rhombohedral Mg2 Ni9 Y1 (#166) was studied in r2SCAN, where its net magnetization equals 0.3 μ_B/atom.
trigonal F6 Li2 Pb1 (#150) was studied in HSEsol, where its net magnetization equals 0.0 μ_B/atom.